First-principles data

monoclinic gallium oxide, Ge_Ga-O_i, charge -1, on the Ga site with 4 O at 1.84 to 1.87 Å, atom: O with 1 Ge at 1.81 Å, 2 Ga at 1.92 to 2.04 Å and 2 O at 2.30 to 2.33 Å, part of the defect
functional: r2SCAN ΔSCF
remark: such values missed their lab check
O 1s core-level binding energy shift relative to the average over O sites in the perfect crystal: -1.92 eV
initial-state contribution to the O 1s core-level shift relative to the average over O sites in the perfect crystal: -1.92 eV
screening contribution to the O 1s binding-energy shift vs. the oxygen site average in the pristine crystal: 0.00 eV

O vacancy near the interface of SiO2 on polar Al0.25Ga0.75N surfaces, 1.0 Å into the amorphous SiO2 from interface 1, the metal face, (0001), of Al0.25Ga0.75N against SiO2, total charge 0, reaction: the O vacancy + H2 → 2 H on its cations
functional: r2SCAN + transition-state theory with a kT/h prefactor
remark: one path at one site in one model; not checked against measurements
log10(k_rev/s⁻¹) with zero-point energy correction at 125 °C: -3.0
log10(k_rev/s⁻¹) with zero-point energy correction at 400 °C: 3.7

bare W(110), reaction HfCp2Cl2 → Hf(C5H5)2Cl* + Cl* (HfCp2Cl2 = dichlorobis(cyclopentadienyl)hafnium) at a full inhibitor layer of (dimethylamino)trimethylsilane (bound by SiMe3(NMe2) → SiC5H14N* + ½ H2; 2.0 per nm²), less one molecule per cell,, 1.48 nm² cell, gas at 10 Pa
functional: transition-state theory on r2SCAN+rVV10
remark: not checked against measurements; with estimated vibrations
log10 of the forward turnover frequency in s⁻¹ at 250 °C, neglecting the reverse reaction: 4.1

the reaction NH3* → NH2* + H* on Rh(111) precovered with 7.0 Cl per nm², 1.01 nm² cell
functional: RPBE//rev-vdW-DF2
forward activation barrier from the adsorbed reactant: 2.07 eV
reverse activation energy relative to the separately adsorbed products: 0.91 eV
apparent activation energy relative to the gas-phase reactant: 1.54 eV
coverage-induced shift of the transition-state energy from its clean-surface value, both relative to the gas phase: 0.61 eV

all-amorphous HfO2-on-Al2O3 stack, Hf atom (bonded to 5 O at 2.01 to 2.26 Å; 2.0 Å from the defect's centre; 2.1 Å into the amorphous HfO2 from the interface) at an O vacancy (charge +1; spin moment 1 μB; 3.1 Å into the amorphous HfO2 from the interface) in a stack
functional: PBEsol ΔSCF on HSE06 geometries
remark: atoms' shifts narrowly missed their lab check; one small model of the interface; the frozen core made Hf's shifts 21% too large in test molecules
initial-state Hf 4f binding energy shift relative to the same atom in the defect-free structure: 0.80 eV
core-hole screening contribution to the Hf 4f shift with respect to the same atom in the absence of the defect: -0.49 eV

hydrogen interstitial defect in a-In-Zn-O, In/Zn = 5/1, sample mean, E_F at the conduction-band edge, referenced to ½H2
functional: HSE
remark: a learned potential made the glass; the activation energy is too high, to judge by measurements
sum of the lowest formation energy and the long-range migration barrier, charge +1: -0.35 eV

gas-phase ZrF2Cl fragmenting into ZrFCl and atomic fluorine
functional: PBE0-D3(BJ)//ωB97X-D3(BJ)
remark: not checked against measurements
bond dissociation energy at 0 K: 6.74 eV

the gas-phase dissociative electron attachment e⁻ + YCl2(NEtMe) → YCl(NEtMe)⁻ + Cl
functional: r2SCAN-D4//ωB97X-D3(BJ)
remark: not checked against measurements
thermochemical threshold E_th(0 K): 4.56 eV

bare RuAl(110), O atom (bonded to S) of intact adsorbed SO2, coverage 1.00 per nm²
functional: PBEsol ΔSCF on r2SCAN+rVV10 geometries
remark: not checked against measurements
O 1s binding energy shift relative to O bonded to S in gas-phase SO2 (work function of the adsorbate-free surface added): -5.09 eV

amorphous Al2O3 between Ru(0001) electrodes, O atom (bonded to 3 Al at 1.74 to 1.85 Å; 3.5 Å into the amorphous Al2O3 from the electrode's outer plane) in a stack
functional: r2SCAN ΔSCF
remark: atoms' shifts narrowly missed their lab check; one small model of the interface; the stack has a lower, rebuilt form; the oxide's binding energies are probably too high
Fermi-level-referenced O 1s binding energy (calibrated with one measured line): 531.34 eV

Ta at the Σ3 (112)[1-10] coherent twin boundary in bcc Mo, on Mo sites, solute coverage 1.37 atoms/nm²
functional: LAK + Landauer transport
remark: the same calculation in r2SCAN missed its lab check on pure metals' clean boundaries; the solute hardly binds there; the solute's site lies off the boundary plane; may not be converged
added area-specific resistance vs. the undoped boundary: 0.042 fΩ m²
area-specific resistance: 0.718 fΩ m²
mean electron reflectance: 45.3 %
Landauer conductance divided by cross-sectional area: 0.6307 ×10¹⁵ S/m²

the gas-phase reaction AsH2(tBu) + H2O → AsH2(OH) + isobutane
functional: transition-state theory on ωB97M(2)//PBE0-D3(BJ)
remark: not checked against measurements; the barrier from the reactants' complex may be much higher
log10 of the pseudo-first-order rate coefficient (s⁻¹) at 200 °C under 100 Pa of the co-reactant: -27.6
log10 of the pseudo-first-order rate coefficient (s⁻¹) at 300 °C under 100 Pa of the co-reactant: -22.3
log10 of the pseudo-first-order rate coefficient (s⁻¹) at 400 °C under 100 Pa of the co-reactant: -18.6

cubic GaAs (gallium arsenide) (#216), relaxed [111] tensile loading at a fixed hydrostatic pressure of −2 GPa, stress and strain measured from equilibrium at that pressure
functional: r²SCAN
true tensile stress σ at ε = 13.8%: 10.8 GPa
true tensile stress σ at ε = 15%: 10.7 GPa
true tensile stress σ at ε = 17.5%: 9.63 GPa

tetragonal Ge2Ni2Sr (#139), structure optimized with r2SCAN
functional: HSE06 + Boltzmann transport with a constant relaxation time
remark: the same calculation in r2SCAN missed its lab check on Hall coefficients for a constant mean free path
ordinary Hall coefficient R_0 at 295 K in a weak field parallel to a (negative for electron-like carriers): 1.77 ×10⁻¹⁰ m³/C
initial slope dρ_H/dB of the ordinary Hall resistivity at 295 K for B ∥ c (negative if electron-like): 0.336 ×10⁻¹⁰ m³/C
direction-averaged initial slope dρ_H/dB of the ordinary Hall resistivity at 295 K (negative if electron-like): 1.29 ×10⁻¹⁰ m³/C

gaseous YHEt2, name: diethylhydridoyttrium
functional: ωB97M-V//ωB97X-D3(BJ)
proportion of C 2p character in the vertically ionised molecular orbital: 69 %
proportion of Y 4d character in the vertically ionised molecular orbital: 13 %
proportion of H 1s character in the vertically ionised molecular orbital: 7 %
proportion of C 2s character in the vertically ionised molecular orbital: 4 %
proportion of the orbital losing an electron on vertical ionization that is not described by the free atoms' occupied shells: 4 %
r_rms (ionized orbital, vertical ionization): 2.1 angstrom

electron-impact dissociative attachment of PtBr(CO) gas forming Pt(CO) and Br⁻
functional: PBE0-D3(BJ)//ωB97X-D3(BJ)
remark: not checked against measurements; includes a large, rough spin-orbit shift
thermochemical threshold E_th(0 K): -0.53 eV

cubic C (carbon) (#227), V_C-H_i, charge-state-specific ground-state geometry
functional: r²SCAN
lowest principal value of the force dipole tensor at defect charge q = +1, Fermi level at the top of the valence band (positive when it dilates the crystal): 2.3 eV
second-largest principal value of the elastic dipole tensor P_ij at q = +1 with the Fermi level at the valence band edge (positive sign for expansion): 2.5 eV
largest eigenvalue of the defect force-dipole tensor at charge +1, with the Fermi level at the valence band edge (positive when the defect expands the lattice): 15.4 eV

clean Ge(001)-2×1, band of the Ge-Si stretch of SiH2 bonded to Ge and Si (one mode per cell) at the reacting site after the step Si2H6(g) → Si2H5* + H* (at neighbouring atoms of two dimers in one row (bare Ge and bare Ge)), 2.6 nm² cell
functional: r2SCAN+rVV10
remark: the product may have lower forms
harmonic wavenumber: 328 cm-1
harmonic frequency of the deuterated isotopologue (D replacing H): 308 cm-1

bare rutile TiO2(110), ordered monolayer of the thiol C18H38S (R-SH → RS* + H*, R = octadecyl, H* on a surface anion), grafting density 2.61 molecules/nm², 1 per simulation cell
functional: optB88-vdW on rev-vdW-DF2 geometries
remark: this kind of calculation missed its lab check; sensitive to the slab's thickness; such changes were mostly too negative
vacuum level shift ΔE_vac on coating, excluding band bending: -0.73 eV

clean copper (111) surface, reaction [C5H7O2]* + HfCp(NMe2)3 → NMe2* + [C5H7O2]Hf(C5H5)(NMe2)2* (HfCp(NMe2)3 = (cyclopentadienyl)tris(dimethylamido)hafnium) at a full inhibitor layer of acetylacetone (enol) (bound by Hacac → C5H7O2* + ½ H2; 2.7 per nm²), less one molecule per cell,, 1.48 nm² slab cell, gas phase at 10 Pa
functional: transition-state theory on r2SCAN+rVV10
remark: not checked against measurements; a product has no bond to the surface, and might desorb; an unconfirmed saddle; with estimated vibrations
log k_b (base 10, backward reaction, s⁻¹) at 250 °C: -1.6

orthorhombic B3Nb2 (#63)
functional: RPBE//rev-vdW-DF2
remark: not checked against measurements
enthalpy of formation at 298 K (harmonic approximation): -0.783 eV per atom

amorphous SiO2 surface with an OH density of 4.1 nm⁻², reaction O-[C2H6ClSi]* + Hf(NMe2)4 → O-Hf(NMe2)3* + [C2H6ClSi]NMe2 (Hf(NMe2)4 = tetrakis(dimethylamido)hafnium) at a full inhibitor layer of dichlorodimethylsilane (bound by SiMe2Cl2 + H* → SiC2H6Cl* + HCl; 2.8 per nm²), less one molecule per cell,, A = 1.45 nm² per cell
functional: HSE06-D3(BJ)//r2SCAN+rVV10
remark: not checked against measurements; one patch of a glass that a learned potential made; the slab has a lower form
reaction energy from the separated reactants to the adsorbed products: -0.53 eV
ΔE_rxn (separated reactants → separated products): -0.77 eV

bixbyite In2O3 (Ia-3), N on O's site next to N on O's site, charge +1, spin 1/2, about C2 symmetry, nucleus: In with 4 O at 2.12 to 2.16 Å and 2 N at 2.22 Å, 2.22 Å from the atom with the most spin
functional: DD-PBE0 on HSE06 geometries
¹¹⁵In nuclear quadrupole coupling constant: -87.1 MHz
spin density integrated over the atom's Voronoi cell: 0.017 electrons

formation of Mo(NH2)* and C6H6* from Mo(C6H6)(NH2)* on the Mo/N-terminated (001) facet of β-phase Mo2N
functional: harmonic transition-state theory on rev-vdW-DF2
remark: this method missed its lab check on barriers; DFT didn't follow the whole path
log10 of the forward rate coefficient in s⁻¹ at 200 °C: 3.6
log10 of the forward rate coefficient in s⁻¹ at 300 °C: 5.2
log10 of the forward rate coefficient in s⁻¹ at 400 °C: 6.4
log10(k_rev/s⁻¹) at 300 °C, per site at unit coverages: 2.7

Ca-substituted polar orthorhombic HfO2 with Ca on 3.12% of cation sites and 1.56% of the O sites vacant to compensate it, (111) film, +1% epitaxial strain, one Hf31CaO63 SQS supercell
functional: r²SCAN
remark: not checked against measurements
lattice constant a: 5.274 angstrom
b-axis lattice constant: 5.056 angstrom
c: 5.094 angstrom

clean C54-TiSi2(001), Si atom (bonded to 3 Cl and Si) of intact adsorbed Si2Cl6, at a coverage of 0.64/nm²
functional: r2SCAN ΔSCF on r2SCAN+rVV10 geometries
remark: its lab check passed, but had no case like this; the thin slab distorts; the surface is metastable, as it has a lower form; partly dissociated, with a bond stretched by over 18%; at best metastable, as a reacted form is lower; a bond of the surface opens
Si 2p3/2 XPS peak position on a Fermi-referenced binding-energy scale calibrated with one measured line: 102.27 eV
binding energy offset of the silicon 2p3/2 photoemission peak from the substrate's own peak: 3.29 eV
Si 2p3/2 initial-state shift vs. the substrate line: 2.84 eV
ΔBE_final(Si 2p3/2) vs. substrate peak: 0.45 eV

HfO2(-111) (monoclinic, hydroxylated, 2.3 terminal OH nm⁻² + 2.3 bridging OH nm⁻²), surface Hf atom (bonded to 6 O, and to N of the adsorbate; 1.5 Å below the adsorbate-free surface's top heavy atom) beside the adsorbed product of the step O-H* + O-Hf(NMe2)3* → (O)2Hf(NMe2)2* + HNMe2 (earlier: Hf(NMe2)4 binds at O-H and loses NMe2 as HNMe2), at a coverage of 0.76/nm²
functional: PBEsol ΔSCF on r2SCAN+rVV10 geometries
remark: its lab check passed, but had no case like this; its calibration, in a metal, may not carry over; the product may have lower forms; less sure for a transition metal in a compound
Hf 4f7/2 core-electron binding energy (CEBE) from the adsorbate-free substrate's vacuum level on a scale anchored to one measured line: 20.91 eV

beta-silicon nitride (#176), Zn_Si center, charge -1, spin 1/2, about Cs symmetry, nucleus: Si with 4 N at 1.72 to 1.74 Å, 1.74 Å from the atom with the most spin, mean of 2 alike
functional: DD-PBE0 on HSE06 geometries
spin density integrated over the atom's Voronoi cell: 0.005 electrons

amorphous In-Ga-Zn-O (In:Ga:Zn = 2:1:3), O atom (bonded to 1 In and 2 Zn; to 1 In and 3 Zn without the defect; 3.40 Å from the defect) at interstitial H (charge -1; as a hydroxyl; nearest metals Zn at 2.5 Å, Zn at 2.6 Å, In at 2.7 Å, In at 2.9 Å and Zn at 2.9 Å)
functional: LAK on r2SCAN geometries
remark: such values missed their lab check; a learned potential made the glass; it may ionize in a larger cell; metals trap two of the electrons, and in HSE06 such forms are almost never as stable as charge +1
electric quadrupole coupling constant C_Q of the O-17 nucleus: 3.13 MHz

melt-quenched TaN thin film on CsCl-type NiAl(110), areal atomic density of layer 43 nm⁻², 2 samples averaged, 93 Å² periodic surface cell
functional: r²SCAN
remark: not checked against measurements; a learned potential made the layer
share of surface-reflected electrons that conserve k∥: 0.22
R_inter (fraction of electrons reflected into another band): 0.14

4H-silicon carbide, P_Si-N_i, 4H polytype, charge +1, spin 1/2, on the quasi-cubic site of Si, about C1 symmetry, nucleus: Si with 4 C at 1.82 to 1.89 Å, 1.82 Å from the atom with the most spin
functional: HSE
remark: the isotropic part lacks core polarization
eigenvalue of A(²⁹Si) closest to zero: 30.5 MHz
²⁹Si principal hyperfine coupling constant (intermediate in magnitude): 31.1 MHz
largest-magnitude principal value of the ²⁹Si hyperfine tensor: 34.3 MHz

S–Kr pair (neutral atoms, isolated), energetically lowest electronic state obtained
functional: scalar-relativistic r2SCAN
energy of the HOMO with the atoms 3 Å apart: -6.20 eV
energy of the HOMO with the atoms 3.25 Å apart: -6.28 eV